First-principles data

Compound, Space group, System, Method, Remark, Result
GeBiSbTe4, C2/m, -2.4% biaxial strain in the (001) plane, PBEsol, "doubtful: the average over energy may be far from the value at the Fermi level itself, and can even change the other way", density of states within about 0.4 eV of the Fermi level 0.451 states/eV per atom
PbGe2WO8, Cmm2, on the lattice of SnGe2WO8, PBEsol, -, density of states within about 0.4 eV of the Fermi level 0.232 states/eV per atom
NiZnSSe, Cm, -, LDA, -, density of states within about 0.4 eV of the Fermi level 0.863 states/eV per atom; largest spin moment on one atom 0.000 μB
Co3Pd, Imm2, spins alternating (100) planes, PBE, -, density of states within about 0.4 eV of the Fermi level 1.820 states/eV per atom; largest spin moment on one atom 1.773 μB; energy relative to the ferromagnetic start 257.8 meV per Co atom
Hf5Zr5Pt6, Amm2, "+1.5% biaxial strain in the (001) plane, other dimensions held", PBEsol, -, "density of states within about 0.4 eV of the Fermi level 0.988 states/eV per atom; energy relative to the unstrained cell 9.367 meV/atom; mean in-plane stress, positive in tension 5.179 GPa"
Al6NP3Sb2, P3m1, -, SCAN, -, density of states within about 0.4 eV of the Fermi level 0.077 states/eV per atom
HfW2Mo3N6, P-3m1, at 8 GPa, r2SCAN, -, density of states within about 0.4 eV of the Fermi level 0.364 states/eV per atom
CoNi3Si8, Cmmm, +1.5% uniaxial strain along [001], vdW-DF, -, density of states within about 0.4 eV of the Fermi level 0.216 states/eV per atom